{"formula": "CuPt-ordered GaP0.5As0.5", "sg": "R3m", "xc": "PBEsol", "K0 [GPa]": 77}